## tetragonal Rb2MgCl2Br2(100) slab in #139, d_slab = 10.0 Å
vdW-DF-cx results
electron affinity: 1.41 eV

## monoclinic gallium niobate(001) slab in #13, d_slab = 12.4 Å
TM results
electron affinity: 3.99 eV

## Ca2VO4, (010) film, about 14 Å thick (on the ordered crystal's own axes), with Sr for the outermost Ca
DFT (PBEsol) results
electron affinity: 1.16 eV

## tetragonal ordered Si0.5Sn0.5(001) slab in #95, slab thickness 5.9 Å, H-passivated
DFT (PBEsol) results
electron affinity: 3.36 eV

## MnSe2O5 in C2/c, (001) surface, 5.1 Å film
r2SCAN meta-GGA results
electron affinity: 2.80 eV

## pyrite-type magnesium ditelluride(110) slab, d_slab = 12.4 Å
HSE06@PBE results
electron affinity: 3.57 eV

## triclinic Ca3SiO4Br2(110) slab in #2, d_slab = 8.8 Å
HSE06 hybrid DFT results
electron affinity: 1.88 eV

## tetragonal Sr4SbTe2Cl(100) slab in #139, d_slab = 9.8 Å
r2SCAN meta-GGA results
electron affinity: 2.21 eV

## Al3PAs2 in C2, (100) surface, 11.9 Å film
DFT (PBEsol) results
electron affinity: 4.51 eV

## tetragonal Ba2InO3F(100) slab in #129, d_slab = 10.4 Å
DFT (PBEsol) results
electron affinity: 2.53 eV

## rhombohedral ordered In0.25Al0.75P0.5Sb0.5(11-20) slab in #160, d_slab = 8.4 Å
DFT (PBEsol) results
electron affinity: 4.21 eV

## monoclinic CaTlI3 in #11, 2D sheet, 2 layers thick
vdW-DF-cx results
electron affinity: 2.56 eV